DFT results

We ran HSE06 on r2SCAN geometries on interstitial H (charge 0; with a neutral H atom or a hole on O) in amorphous oxide of Ga and Zn in the atomic ratio 5:1 (remark: not checked against measurements; a learned potential made the glass; such forms are almost never the stable ones) and found that its site-averaged root-mean-square width of the overall ESR hyperfine envelope from In, Ga and H nuclei (6 sites) is 21.4 mT, its second-moment width √M2 of the whole EPR spectrum from In, Ga and H hyperfine couplings (lowest of 6 sites) is 20.3 mT, its rms width of the whole ESR spectrum from In, Ga and H hyperfine splittings (largest of 6 sites) is 22.7 mT and its 1σ spread over 6 sites in the rms width of the full EPR spectrum due to In, Ga and H hyperfine splittings is 0.9 mT.